DFT results

formula	symmetry	functional	computed energy gap [eV]
Ga2Al4N5P	P3m1	AM05	0.00
Pb2HgI2Cl2	Cm	vdW-DF2	1.47